Computed values

clean molybdenum (110) surface, tricarbonyl(cycloheptatriene)molybdenum adsorbed on a full inhibitor layer of pyridine (bound by pyridine → C5H4N* + ½ H2; 4.6 per nm²), less one molecule per cell,, supercell area of 1.54 nm² | optB88-vdW//r2SCAN+rVV10 (remark: not checked against measurements) | E_ads of the molecule (negative = bound) -0.92 eV